Calculated properties

Crystal; Symmetry; System; Method; Result
In₆SSe₂Te₆; -; atomically thin sheet, constrained to the Sb₆SSe₂Te₆ lattice; DFT (PBE); density of electronic states g(E) within roughly 0.2 eV on either side of the Fermi level 0.343 states/eV per atom
Hf2TiNb2N5; R3m; -; PET-OMat-S (machine-learned potential); cell volume per atom 11.0 A^3/atom